Simulation summary

| crystal | space group | system | functional | change of the cell's net moment with one He atom added [μB] |
|---|---|---|---|---|
| Hf2Ti6N8Te | I4/mmm | interstitial He | DFT (r2SCAN) | 0.00 |